Calculated properties

Crystal  Space group  Case  Functional  Remark  Result
SiF2 adsorbed on Ni/Si-terminated NiSi(111)  -  -  RPBE//rev-vdW-DF2  the same calculation in rev-vdW-DF2 missed its lab check; some starts fell apart, so it may be short-lived  adsorption energy (negative if bound) -1.73 eV; formation energy (against HF(g), SiH4(g) and H2(g)) -2.61 eV
Zr2Al2O7 in the amorphous state  -  reaction Al-O + NH3 → Al-NH2 + H-O of one molecule with one Al-O bond, for a representative 1.96 Å bond between the Al under attack (bound to 5 O) and the leaving-group O (bound to 1 Al and 2 Zr, at 102° and 139° to the bond)  PBE0-D3(BJ) on r2SCAN+rVV10 geometries  not checked against measurements; a learned potential made the glass; other bonds change too; the search is unsure in glasses with a metal  energy of the molecule beside the bond before it reacts (relative to the free gas and the empty glass) 0.97 eV
Ag on Au(100) in pseudomorphic registry  -  -  GGA-PBEsol  the same calculation in r2SCAN+rVV10 missed its lab check on wetting  energy per atom to add monolayer 1 from the unstrained bulk metal (negative if it wets) -0.08 eV; energy per atom to add monolayer 2 from the unstrained bulk metal -0.03 eV; energy per atom to add monolayer 3 from the unstrained bulk metal 0.01 eV; change in surface energy from the first monolayer, against the bulk metal -0.15 J/m²; binding energy per atom of the first monolayer against free atoms (positive if bound) 3.16 eV; energy per atom to bury the first monolayer under the substrate's top layer -0.10 eV
amorphous Ta2O5 with 4.7×10¹⁴ OH/cm²  -  reaction O-H* + MoO2Cl2 → O-MoOCl2(OH)* at a full inhibitor layer of acetic acid (bound by AcOH + OH* → C2H3O2* + H2O; 3.9 per nm²), less one molecule per cell,, at a gas pressure of 10 Pa, in a 1.27 nm² simulation cell  transition-state theory on HSE06-D3(BJ)//r2SCAN+rVV10  not checked against measurements; from a constrained structure, not a true saddle; one patch of a glass that a learned potential made; the slab has a lower form; with estimated vibrations  log10 of the rate constant of the reaction from the adsorbed state in s⁻¹ (400 °C) 1.4
bare W(110) slab  -  reaction [C2H5O]* + Hf(NMe2)4 → NMe2* + [C2H5O]Hf(NMe2)3 (Hf(NMe2)4 = tetrakis(dimethylamido)hafnium) at a full inhibitor layer of ethanol (bound by EtOH → C2H5O* + ½ H2; 6.7 per nm²), 1.48 nm² supercell  rev-vdW-DF2//r2SCAN+rVV10  not checked against measurements; the separated products may be too high  reaction energy (from the separated reactants to the separated products) 0.98 eV
Ni2Si  Pnma  0.2 at.% excess Si  r2SCAN + transition-state theory with r2SCAN vibrations  this method missed its lab check on diffusion in compounds; a lower path may exist  Arrhenius activation energy at 300 °C of the net-transport (not tracer) diffusivity of Ni (along c) 1.15 eV; log10 of the net-transport (not tracer) diffusivity of Ni in cm²/s at 100 °C (along c) -19.5; log10 of the net-transport (not tracer) diffusivity of Ni in cm²/s at 300 °C (along c) -13.9; log10 of the net-transport (not tracer) diffusivity of Ni in cm²/s at 400 °C (along c) -12.4; prefactor of the net-transport (not tracer) diffusivity of Ni (along c) 0.0001 cm²/s; activation volume of the net-transport (not tracer) diffusivity of Ni (along c) 0.37 atomic volumes
solid Mo(C2HF2N)(CO)5 (C2HF2N has SMILES [C-]#[N+]C(F)F)  -  hypothetical molecular crystal built by substitution into the Cr analogue's structure, P-1, 2 f.u. per primitive cell  r2SCAN-D4//rev-vdW-DF2  the same calculation in rev-vdW-DF2 missed its lab check on differences between like compounds; melting and decomposition are ignored; this method overstates metal-organics' vapor pressures, on average over tenfold; a very soft mode may overstate the entropy and pressure  log10 of the vapor pressure in Pa (-75 °C) -3.7; log10 of the vapor pressure in Pa (-25 °C) 1.0; log10 of the vapor pressure in Pa (25 °C) 4.0; sublimation temperature at a vapor pressure of 1 Torr 265 K
wurtzite BeO  P63mc  Mg on Be's site, charge -2, no free-carrier scattering, 1e20 defects/cm³, averaged over directions  HSE06 (partly with r2SCAN force constants) + T-matrix and Boltzmann transport  the same calculation in r2SCAN missed its lab check on dopants that give free carriers; the defect's scattering is probably a little low  lattice thermal conductivity at 300 K (free paths limited by boundaries to 20 nm) 34.5 W/(m K); lattice thermal conductivity at 300 K (free paths limited by boundaries to 100 nm) 58.6 W/(m K); lattice thermal conductivity at 300 K (free paths limited by boundaries to 1000 nm) 76.5 W/(m K)
interstitial H in non-crystalline In-Zn oxide of metal ratio In:Zn = 1:1  -  charge state -1, H forms a hydroxyl on an O with three Zn neighbours (2.04, 2.12, 2.21 Å), nearest other O 2.39 Å from H  r²SCAN  a learned potential made the glass; this method's wavenumbers just missed their lab check  harmonic O-H stretch wavenumber 3641 cm-1; O-H bond length 0.972 Å; Bader charge of H 0.58 e
an extra Bi atom in organosilicate glass (SiCOH) with two methyl groups to three Si  -  charge -1, mean over cells' lowest sites  r²SCAN  the glass is a bond-switching model  Bader charge of Bi -0.15 e; net spin moment 0 μB
bare Ru(0001) slab  -  reaction Ru(dmbd)(CO)3 → Ru(dmbd)(CO)3* (between the inhibitors; Ru(dmbd)(CO)3 = tricarbonyl(2,3-dimethylbutadiene)ruthenium) at a full inhibitor layer of butanal (bound by butanal → C4H7O* + ½ H2; 3.8 per nm²), less one molecule per cell,, 1.57 nm² supercell  rev-vdW-DF2//r2SCAN+rVV10  not checked against measurements; the inhibitors move aside, over an unknown barrier; the top may be a constrained point on the way into the layer  transition-state energy (relative to the separated reactants) 0.59 eV; activation barrier (from the adsorbed state) 1.29 eV
gas-phase ion-pair formation e⁻ + Al(EtCp)Me2 → Al(EtCp)Me⁺ + CH3⁻ + e⁻  -  -  r2SCAN-D4//ωB97X-D3(BJ)  not checked against measurements  thermochemical threshold energy at 0 K 8.12 eV
bare Co(0001)  -  O atom (in MoO2; bonded to Mo) of the adsorbed product of the step MoO2Cl* → MoO2* + Cl* (earlier: MoO2Cl2 dissociates at its bond to Cl), coverage 1.19 per nm²  r2SCAN on r2SCAN+rVV10 geometries  the product may have lower forms  Bader charge of O (ground state) -0.82 e; Bader charge of O (with the core hole, counting its charge) -0.60 e; adsorbate's gain of Bader electrons with the core hole (which overstates the charge transfer) 0.98
Zn-substituted wurtzite BeO (33.3% cation-site substitution)  -  zero stress, one Be32Zn16O48 special quasirandom structure (SQS), single-domain  LDA  not checked against measurements  piezoelectric constant d33 3.2 pm/V; piezoelectric constant d31 -1.7 pm/V; piezoelectric constant d15 -3.2 pm/V; piezoelectric constant d33,f of a clamped film (along c) 2.08 pm/V
isolated neutral Cl–Ta diatomic system  -  positive sign corresponds to δ+ on Ta, lowest electronic state obtained  scalar-relativistic r2SCAN  -  dipole moment (0.3 Å apart) -2.09 D; dipole moment (0.35 Å apart) -1.04 D; dipole moment (0.4 Å apart) -4.22 D; dipole moment (0.45 Å apart) -3.72 D; dipole moment (0.5 Å apart) -3.54 D; dipole moment (0.6 Å apart) -3.21 D
free-standing Hf0.5Zr0.5O2 slab (parent phase: polar orthorhombic Pca21, orientation: (011), cation layers: 8)  -  polar axis c, Hf and Zr in alternate planes, at +1.5% biaxial strain, bare, faces named by its polarization as cut  r2SCAN on r2SCAN+rVV10 geometries  not checked against measurements; the film left that phase as it relaxed, and what it became depends on the search  excess energy per surface area (mean of both faces, relative to the equally strained crystal) 1.417 J/m²; energy relative to the bulk monoclinic (P21/c) phase without strain 492.5 meV per cation; vacuum level at the polarization's positive face minus that at its negative face 0.01 eV